{"formula": "otherwise hydrogen-terminated Si(111) surface", "case": "band of the rock of SiH3 bonded to Si (mixed with the motion of the slab's own bonds; 4 modes per cell) at the reacting site after the step Si2H6(g) → SiH3* + SiH3* (at two neighbouring top atoms (bare Si and bare Si)), 1.2 nm² per periodic cell", "xc": "PBEsol", "remark": "the product may have lower forms", "intensity-weighted band center in the harmonic approximation [cm⁻¹]": 488}
{"formula": "bixbyite diindium trioxide", "case": "complex formed by a zinc-for-indium substitution and a zinc-for-indium substitution, charge -1, spin 1/2, on the In site with 6 O at a mean 2.18 Å and the In site with 6 O at a mean 2.19 Å, about C1 symmetry, nucleus: In with 6 O at 2.14 to 2.25 Å, 2.25 Å from the atom with the most spin", "xc": "HSE06", "remark": "this charge is never the stable one; the isotropic part lacks core polarization", "isotropic part of the ¹¹⁵In hyperfine interaction [MHz]": -187, "anisotropic ¹¹⁵In hyperfine interaction constant b (A∥ = a + 2b) [MHz]": -3.83}
{"formula": "F on O's site in amorphous In-Ga-Zn oxide (In:Ga:Zn = 4:1:1)", "case": "mean over sites", "xc": "HSE06", "remark": "a learned potential made the glass; not checked against measurements; a lower hop is often missed; one hop doesn't show how mobile it is", "lowest single-jump migration energy of F (charge +1) [eV]": 1.63}
{"formula": "bare amorphous InGaZnO4", "case": "reaction SiH(NMe2)3 → SiH(NMe2)2* + NMe2* (dissociative adsorption), 1.16 nm² cell", "xc": "r2SCAN+rVV10", "remark": "one patch of a glass that a learned potential made", "E_HOMO − E_vac of the slab before the reaction step [eV]": -7.24, "slab ε_LUMO referenced to the vacuum level (before reaction) [eV]": -5.32, "surface-normal dipole of the simulation cell at the TS minus that of the surface before reaction (positive outwards) [e Å]": 0.78}
{"formula": "pristine Co(0001)", "case": "surface Co atom (bonded to H and 9 Co; level with the adsorbate-free surface's top heavy atom; one of 2 alike) beside the adsorbed product of the step OMe* → H2C=O* + H* (earlier: OMe is adsorbed alone), θ = 1.19 nm⁻²", "xc": "r2SCAN ΔSCF on r2SCAN+rVV10 geometries", "remark": "its calibration, in a metal, may not carry over; the product may have lower forms; about the mean of a spin-split line", "Co 2p3/2 core-level binding energy relative to EF (calibrated against one experimental peak) [eV]": 778.33}
{"formula": "W–Cl bond cleavage in WCl* on Si-terminated tetragonal WSi₂(112) precovered to 12.1 Si per nm²", "case": "slab cell with a surface area of 1.24 nm²", "xc": "optB88-vdW//rev-vdW-DF2", "remark": "the same calculation in rev-vdW-DF2 missed its lab check on clean surfaces' barriers; the surface itself rearranges; the layer rearranges into a higher form than its reference, and a lower one may exist", "reverse Ea relative to isolated adsorbed products [eV]": 0.82}
{"formula": "α-cristobalite SiO2(101) with 4.9 single silanols per nm²", "case": "band of the Si-O stretch of OH bonded to Si (one mode per cell) at the reacting site after the step O-H* + Ir(EtCp)(cod) → O-Ir(cod)* + EtCpH (cod = 1,5-cyclooctadiene), 1.6 nm² cell", "xc": "PBEsol", "remark": "such values missed their lab check in r2SCAN+rVV10; another conformer than in r2SCAN+rVV10; the product may have lower forms", "harmonic vibrational wavenumber ν̃ [cm⁻¹]": 906}
{"formula": "OH adsorbate on D0₂₃-type ZrAl₃(110), Al termination", "xc": "rev-vdW-DF2", "q_ads (Bader) [e]": -0.94, "change in work function due to adsorption of one adsorbate per 1.47 nm² [eV]": -0.20, "upper end of the adsorbate's harmonic vibrational spectrum [cm⁻¹]": 3602}
{"formula": "gaseous BBr3(SMe2)", "case": "name: tribromo(dimethyl sulfide)boron", "xc": "binary-encounter-Bethe (BEB) theory on G0W0 levels//ωB97X-D3(BJ)", "remark": "not checked against measurements", "Maxwellian electron-impact ionization rate coefficient at Te = 2 eV [m³/s]": 9.4e-16, "Maxwellian electron-impact ionization rate coefficient at Te = 3 eV [m³/s]": 7.2e-15, "Maxwellian electron-impact ionization rate coefficient at Te = 5 eV [m³/s]": 4.3e-14, "Maxwellian electron-impact ionization rate coefficient at Te = 10 eV [m³/s]": 2e-13}
{"formula": "amorphous In-Ga-Zn-O (In:Ga:Zn = 2:3:1)", "case": "hydroxyl's H at interstitial H (charge +1)", "xc": "LAK on r2SCAN geometries", "remark": "such values missed their lab check, which had only other elements; a learned potential made the glass; some sites aren't minima in HSE06; some sites include a lasting rearrangement of the glass", "mean magnitude of the nuclear quadrupole coupling constant C_Q of ²H over the 6 sites whose O is bonded to 3 In [MHz]": 0.236, "unsigned quadrupolar coupling C_Q of the ²H nucleus, average of the 9 sites where its oxygen atom has bonds to 1 In and 1 Ga [MHz]": 0.232, "unsigned quadrupolar coupling C_Q of the ²H nucleus, average of the 3 sites where its oxygen atom has bonds to 1 In and 2 Ga [MHz]": 0.216, "size of the quadrupole coupling C_Q of ²H (mean over the 4 sites where its O is bonded to 1 In, 1 Ga and 1 Zn) [MHz]": 0.237}
{"formula": "SiHN(CH₃)₂_ad → N(CH₃)₂_ad + SiH_ad on NiSi(010) (Ni/Si-term., b < a < c)", "xc": "r2SCAN+rVV10//rev-vdW-DF2", "remark": "not checked against measurements", "reaction energy for separately adsorbed reactants and products [eV]": 0.18}
{"formula": "acetic acid adsorbed on hydroxylated monoclinic ZrO2(001), with 7.5 bridging OH per nm²", "case": "coverage 0.93 per nm², reacted: split into C2H3O2 (on Zr) and H (on O), 1 O-H bond opened", "xc": "ωB97M-V//r2SCAN+rVV10", "remark": "not checked against measurements; other products may be lower", "ΔE_ads, reactive, from the gas phase (exothermic < 0) [eV]": -1.61}
{"formula": "Ge–Si bond cleavage in Ge(SiH₃)(OH)₂-SiH₃ (a cluster model of SiGe) by OH⁻ in aqueous solution", "case": "cluster-continuum, 1 added explicit waters, etchant at 1 M, addition–elimination via an adduct", "xc": "ωB97M-V/SMD//B3LYP-D4", "remark": "this method missed its lab check; with so few waters the separated reactants lie too high, so the etchant seems too reactive", "electronic energy of the product complex relative to the isolated reactants [kJ mol⁻¹]": -77.0}
{"formula": "germanium (Ge)", "sg": "Fd-3m, cubic", "case": "oxygen interstitial at the Lomer edge dislocation, Burgers vector 1/2⟨110⟩, line along ⟨110⟩, glide plane (001), core structure: 5/7 ring, one defect per 16.1 Å of line", "xc": "r2SCAN", "remark": "the crystal between the cell's cores is strongly sheared", "dNN(O), bulk, q = 0 [Å]": 1.77, "net charge on the oxygen atom from Löwdin population analysis, for the bulk defect with total charge 0 [e]": -0.75, "ΔV_rel (bulk, q = 0) [Å^3]": 13.6}
{"formula": "gas-phase formation of BBr₂SiHCl₂ and HBr from BBr₃ and SiH₂Cl₂ by silylation", "xc": "CCSD(T)//ωB97X-D3(BJ)", "remark": "not checked against measurements", "heat of reaction ΔH at 298 K [kJ mol⁻¹]": 73.8}
{"formula": "surface-hydroxylated α-Al₂O₃(0001) with bridge-bonded OH at an areal density of 15.3 nm⁻²", "case": "band of the Mo-F stretch of F bonded to Mo (the higher in wavenumber of 2 such; one mode per cell) at the reacting site before the step O-H* + O-MoF5* → (O)2MoF4* + HF (earlier: MoF6 binds at O-H and loses F as HF), 1.4 nm² per periodic cell", "xc": "PBEsol", "bond length averaged over the stretching bonds [Å]": 1.871}
{"formula": "amorphous indium-gallium oxide (2:1 In:Ga)", "case": "Ga atom (bonded to 4 O; to 5 O without the defect; 2.71 Å from the defect) at an O vacancy (charge 0; the missing O was bonded to 1 In and 2 Ga; nearest metals In at 1.8 Å, Ga at 1.8 Å, Ga at 2.7 Å, Ga at 3.0 Å and In at 3.6 Å)", "xc": "r2SCAN", "remark": "not checked against measurements; a learned potential made the glass; the structure isn't a minimum in HSE06; it may ionize in a larger cell; with the core hole its sign may differ", "Ga 1s binding energy shift without final-state effects, relative to the Ga average in the defect-free film [eV]": 0.30, "ΔEB(Ga 1s, initial state) with respect to the same site in the defect-free cell [eV]": 0.48}
{"formula": "homogeneous gas reaction in which Ti(CH₃)Cl₃ and SiH₂Cl₂ swap ligands to yield TiHCl₃ and SiHCl₂CH₃", "xc": "PW6B95-D3(BJ)//ωB97X-D3(BJ)", "remark": "not checked against measurements", "ΔH‡(298 K) relative to separated reactants on the singlet surface [kJ mol⁻¹]": 87.1}
{"formula": "aluminium nitride (AlN)", "case": "complex formed by a magnesium-for-aluminum substitution and a magnesium-for-aluminum substitution, charge -1, spin 1/2, about Cs symmetry, nucleus: N with 4 Al at 1.88 to 1.90 Å, 2.94 Å from the atom with the most spin, mean of 2 alike", "xc": "r2SCAN on HSE06 geometries", "remark": "in a test radical the isotropic part was over 25% off the all-electron value", "a_iso(¹⁴N) [MHz]": 1.77, "axial part b of the ¹⁴N hyperfine interaction (A∥ = a_iso + 2b) [MHz]": 1.73}
{"formula": "beta-gallium sesquioxide", "case": "complex formed by an iron-for-gallium substitution and a magnesium-for-gallium substitution, charge 0, spin 2, on the Ga site with 6 O at a mean 2.00 Å and the Ga site with 6 O at a mean 2.00 Å, about C1 symmetry, nucleus: O with 2 Ga at 1.83 to 1.84 Å and 1 Fe at 1.97 Å, 1.97 Å from the atom with the most spin", "xc": "PBEsol on HSE06 geometries", "¹⁷O Fermi contact term [MHz]": -25.0, "¹⁷O anisotropic HFCC A_aniso (A∥ = A_iso + 2A_aniso) [MHz]": -2.25, "¹⁷O NQCC [MHz]": 5.34, "Voronoi spin population of the atom [electrons]": 0.170}
{"formula": "threefold-coordinated Ge atom with one dangling bond and three Ge neighbours, near the interface between GeO₂ and Ge(001)", "case": "0.9 Å into the Ge from interface 1, total charge 0, reaction: Ge-H + HCl → Ge-Cl + H2", "xc": "r2SCAN+rVV10", "remark": "one path at one site in one model; not checked against measurements", "ΔE‡ (forward) [eV]": 1.67, "reverse activation energy [eV]": 1.06, "reaction energy (negative = exothermic) [eV]": 0.61}
{"formula": "Ru(EtCp)2 adsorbed on fluorinated rutile SnO2(110), with 4.7 terminal F and 4.7 bridging F per nm²", "case": "coverage 0.78 per nm², intact", "xc": "r2SCAN+rVV10", "remark": "the gap nearly closes, so it's sensitive to the cell and method", "minimum nonbonded H(ads)···Sn(surf) distance [Å]": 3.13, "largest Ru-C bond length change upon adsorption [Å]": 0.062, "largest adsorption-induced change in C-C bond length [Å]": 0.016}
{"formula": "the reaction cyclo[CH2CH2CH2CHCH]* → cyclo[CH2CH2CHCHCH]* + H* on Si/Ti-terminated C54-TiSi2(131) (axes a < b < c)", "xc": "harmonic transition-state theory on r2SCAN+rVV10//rev-vdW-DF2", "remark": "the same calculation in rev-vdW-DF2 missed its lab check on barriers", "log₁₀ of the forward rate constant kf (s⁻¹) at 200 °C": 7.5, "log₁₀ of the forward rate constant kf (s⁻¹) at 300 °C": 8.5, "log₁₀ of the forward rate constant kf (s⁻¹) at 400 °C": 9.3, "base-10 logarithm of the per-site reverse rate constant in s⁻¹ at 300 °C and unit coverages": 10.3, "log10 of the reactive sticking coefficient at 300 °C": 0.0}
{"formula": "the reaction Ni(CH2CHCH2)2* → Ni(CH2CHCH2)* + CH2CHCH2* on Si-terminated NiSi2(111) precovered with 7.8 Cl per nm²", "case": "1.15 nm² cell", "xc": "harmonic transition-state theory on RPBE//rev-vdW-DF2", "remark": "the surface itself rearranges; the layer rearranges into a higher form than its reference, and a lower one may exist; may be too fast, as any rise to the separated fragments isn't counted", "log₁₀ of the reaction probability per gas-surface collision at 300 °C, without blocking by the layer": -25.7}
{"formula": "SiF₃I(ads) → SiF₃(ads) + I(ads) on clean Si-terminated ZrSi₂(021), axes c < a < b", "xc": "r2SCAN+rVV10//rev-vdW-DF2", "remark": "not checked against measurements", "reaction energy for separately adsorbed reactants and products [eV]": -1.99}
{"formula": "gas-phase proton-transfer reaction TaCl₃I₂ + HI → TaCl₂I₃ + HCl", "xc": "CCSD(T)//ωB97X-D3(BJ)", "remark": "the same calculation in ωB97M-V missed its lab check on activation energies; its basis overbinds saddles with such heavy atoms, so the barrier is probably too low", "ΔH‡(298 K) relative to separated reactants on the singlet surface [kJ mol⁻¹]": 20.7}
{"formula": "Ge-substituted α-Ga₂O₃ (R-3c) ([Ge] = 1.3×10²¹ cm⁻³, 3.12% of Ga sites)", "case": "without spin-orbit coupling, periodic arrangement of neutral dopant atoms, undoped bulk r2SCAN cell dimensions", "xc": "HSE06 on r2SCAN geometries", "remark": "not checked against measurements", "rms electron–impurity matrix element times supercell volume at momentum transfer 0.70 Å⁻¹, 1.31 eV from the band edge [eV Å³]": 69}
{"formula": "Si–O bond cleavage in SiF₃-OSiH₃ (a cluster model of SiO₂) by HF₂⁻ in aqueous solution", "case": "cluster-continuum, 1 added explicit waters, etchant at 1 M, addition–elimination via an adduct", "xc": "LC-ωPBE-D3(BJ)/SMD//B3LYP-D4", "remark": "this method missed its lab check; with so few waters the separated reactants lie too high, so the etchant seems too reactive", "ΔG of the first intermediate (adduct) vs. separated reactants at 25 °C [kJ mol⁻¹]": -17.5, "G(TS2) − ΣG(isolated reactants) for the Si–O bond-forming step at 25 °C [kJ mol⁻¹]": 6.3, "Gibbs free energy of the second intermediate (adduct) relative to the separated reactants at 25 °C [kJ mol⁻¹]": -5.1, "Gibbs energy ΔG at 25 °C of the third TS referenced to the separated reactants (Si–O bond rupture accompanied by 2 hydrogen transfers) [kJ mol⁻¹]": 14.8, "ΔGPC relative to isolated reactants (T = 25 °C) [kJ mol⁻¹]": -26.6}
{"formula": "monoclinic (P21/c) ZrO2 with Ga on 12.5% of the cation sites and compensating vacancies on 3.12% of the O sites", "case": "clamped to the polar phase's (111) plane at -2% biaxial strain, in its own lowest orientation, one quasi-random Zr28Ga4O62 cell", "xc": "r2SCAN+rVV10", "remark": "the monoclinic phase is strongly distorted", "mean bond length around Ga [Å]": 1.924}
{"formula": "a single Sb adatom at an A step (with a square microfacet) of Pt(111)", "xc": "transition-state theory on RPBE with PBEsol's prefactor", "remark": "the same calculation in r2SCAN+rVV10 missed its lab check on barriers", "single-path rate of terrace migration by hopping at 25 °C [s⁻¹]": 9.6e+07, "single-path rate of terrace migration by hopping at 100 °C [s⁻¹]": 7.4e+08, "single-path rate of terrace migration by hopping at 250 °C [s⁻¹]": 7.5e+09, "single-path rate of terrace migration by hopping at 400 °C [s⁻¹]": 2.7e+10}
{"formula": "P63mc phase of GaN incorporating 2.7×10²¹ Hf atoms per cm³ in place of 6.25% of its Ga atoms", "case": "without spin-orbit coupling, periodic arrangement of neutral dopant atoms, undoped bulk r2SCAN cell dimensions", "xc": "HSE06 on r2SCAN geometries", "remark": "this method missed its lab check", "electron optical mass parallel to c for the rigid-band host at equal carrier concentration [mₑ]": 0.567, "Drude effective mass transverse to the c axis of the dopant-free host with the same number of electrons in rigid bands [mₑ]": 0.639}
{"formula": "zinc-blende ZnS", "sg": "F-43m, cubic", "case": "complex formed by a sodium-for-zinc substitution and a sulfur vacancy defect, charge +1, atom: Na with 3 S at 2.63 Å, part of the defect", "xc": "PBEsol ΔSCF on r2SCAN geometries", "remark": "such values missed their lab check, which had only other elements", "Na 1s BE shift referenced to the sodium-on-zinc defect with charge -1 [eV]": 2.36}